Cu (copper) [No. 225], random substitution of copper by argon, 5.8 per 100 lattice sites by r2SCAN on PBEsol geometries (remark: the lattice partly rebuilt itself on relaxing; a cell changed shape, which a film might not allow) -> rough proportion of the projected density of states (PDOS) at the Fermi energy due to copper 99 %, rough proportion of the projected density of states (PDOS) at the Fermi energy due to argon 1 %
NiAl (nickel monoaluminide) [No. 221], random substitution of aluminum by antimony, 11.8 per 100 lattice sites, or 24% of the Al sites by r2SCAN on PBEsol geometries (remark: a cell changed shape, which a film might not allow) -> rough proportion of the projected density of states (PDOS) at the Fermi energy due to nickel 85 %, rough proportion of the projected density of states (PDOS) at the Fermi energy due to aluminum 7 %, rough proportion of the projected density of states (PDOS) at the Fermi energy due to antimony 8 %
Mo (molybdenum) [No. 229], random substitution of molybdenum by nickel, 12.0 per 100 lattice sites by r2SCAN on PBEsol geometries -> rough proportion of the projected density of states (PDOS) at the Fermi energy due to molybdenum 80 %, rough proportion of the projected density of states (PDOS) at the Fermi energy due to nickel 20 %
a-Ru$_{30}$Al$_{45}$C$_{25}$, melt-quenched by r2SCAN on PBEsol geometries (remark: some light atoms bonded to each other; not fully relaxed; a learned potential made the glass) -> approx. PDOS_Ru(E$_{F}$)/ΣPDOS(E$_{F}$) 83 %, approx. PDOS_Al(E$_{F}$)/ΣPDOS(E$_{F}$) 8 %, approx. PDOS_C(E$_{F}$)/ΣPDOS(E$_{F}$) 10 %
a-Rh$_{35}$Ti$_{65}$, melt-quenched by r2SCAN on PBEsol geometries (remark: a learned potential made the glass) -> approx. PDOS_Rh(E$_{F}$)/ΣPDOS(E$_{F}$) 23 %, approx. PDOS_Ti(E$_{F}$)/ΣPDOS(E$_{F}$) 77 %
NiSi (nickel monosilicide) [No. 62], random substitution of silicon by zinc, 6.2 per 100 lattice sites, or 12% of the Si sites by r2SCAN on PBEsol geometries (remark: a cell changed shape, which a film might not allow) -> rough proportion of the projected density of states (PDOS) at the Fermi energy due to nickel 82 %, rough proportion of the projected density of states (PDOS) at the Fermi energy due to silicon 15 %, rough proportion of the projected density of states (PDOS) at the Fermi energy due to zinc 2 %
amorphous Rh65Ti35, melt-quenched by r2SCAN on PBEsol geometries (remark: one sample is partly crystalline; a learned potential made the glass) -> approx. PDOS_Rh(E$_{F}$)/ΣPDOS(E$_{F}$) 72 %, approx. PDOS_Ti(E$_{F}$)/ΣPDOS(E$_{F}$) 28 %
TiSi$_{2}$ (titanium disilicide) [No. 70], random substitution of silicon by tin, 11.9 per 100 lattice sites, or 18% of the Si sites by r2SCAN on PBEsol geometries -> rough proportion of the projected density of states (PDOS) at the Fermi energy due to titanium 78 %, rough proportion of the projected density of states (PDOS) at the Fermi energy due to silicon 13 %, rough proportion of the projected density of states (PDOS) at the Fermi energy due to tin 9 %